1. BaAsBr (space group Cc): hybrid DFT (HSE06) (remark: doubtful: the cells may differ in a second way, such as a distortion that only some of them made, so their differences needn't come from the stated change) theoretical band gap 0.72 eV
2. intermetallic RuNiAl₂, (110) film, t ≈ 10 Å, outermost Al atoms replaced with Si: DFT (PBEsol) density of states N(E) averaged over approximately E_F ± 0.2 eV 0.321 states/eV per atom
3. tetragonal HfO₂, substitutional F on the O site, 1 out of 16: SevenNet-l3i5 (machine-learned potential) substitution energy E_sub 0.64 eV
4. ordered Ga₀.₅Al₀.₅Sb (space group R3m), (112̄0) face, 8.8 Å thick: hybrid DFT (HSE06) ionization potential (IP) 5.09 eV
5. Cs₂LiSbIBr₅ (space group Cm): PET-OMat-S (machine-learned potential) (remark: doubtful: the cell and its end members may not have kept one structure) formation energy referenced to the Amm2 phases of Cs₂LiSbBr₆ and Cs₂LiSbI₆ -3.655 meV per atom
6. intermetallic Mg₁₀CdPb (space group P6̄2m), (101̄0) face, 14.3 Å thick: DFT (PBEsol) γ_surf 0.77 J m⁻²
7. ordered In₀.₅Al₀.₅N (space group R3̄m): SevenNet-0 (machine-learned potential) formation energy -0.38 eV/atom
8. scandium indium gallium oxide (ScInGa₂O₆) (space group R3), neutral Ga on the Sc site, simulation box of 40 atoms: DFT (PBEsol) mean outward relaxation of the nearest neighbours around the defect -0.070 Å, maximum host-atom displacement Δr_max 0.099 Å
9. CdCl2-type CdBr₂: PBE+D3(BJ) unit-cell parameter a 3.998 Å, lattice parameter c 18.92 Å; vs lab value: a = 3.985 Å (CdCl2 type)
10. Rb2LiFeF6 (space group P-3m1), (11-20) surface, 12.1 Å film: DFT (PBE) net magnetization 0.50 μ_B/atom
11. Mg4Se3S (space group Pm-3m), Cl substituting for S, 1 in 4: MACE-MPA-0 (machine-learned potential) substitution energy E_sub -0.05 eV
12. beta-Co, (001) face, 5.2 Å thick: DFT (PBEsol) net magnetization 1.76 μ_B/atom